Calculated properties

methyl-functionalized amorphous SiO2 (model of SiOCH) with 2.8 Si-CH3/nm² and 1.4 OH/nm², tricarbonyl(cycloheptatriene)molybdenum adsorbed, A = 1.45 nm² per cell / transition-state theory on ωB97M-V//r²SCAN+rVV10 (remark: not checked against measurements; one patch of a glass that a learned potential made; the slab may have a lower form) / molecular desorption activation energy from the local Arrhenius slope at 250 °C: 0.74 eV / log10 of the rate constant for non-dissociative desorption in s⁻¹ at 150 °C: 9.7 / log10 of the rate constant for non-dissociative desorption in s⁻¹ at 250 °C: 11.4 / log10 of the rate constant for non-dissociative desorption in s⁻¹ at 350 °C: 12.5
clean Ru(0001) surface, (cyclopentadienyl)tris(dimethylamido)hafnium adsorbed on a full inhibitor layer of butylamine (bound by BuNH2 → C4H10N* + ½ H2; 2.5 per nm²), less one molecule per cell,, A = 1.57 nm² per cell / transition-state theory on rev-vdW-DF2//r²SCAN+rVV10 (remark: not checked against measurements; with estimated vibrations) / molecular desorption activation energy from the local Arrhenius slope at 250 °C: 1.80 eV / log10 of the rate constant for non-dissociative desorption in s⁻¹ at 150 °C: 2.3 / log10 of the rate constant for non-dissociative desorption in s⁻¹ at 250 °C: 6.5 / log10 of the rate constant for non-dissociative desorption in s⁻¹ at 350 °C: 9.2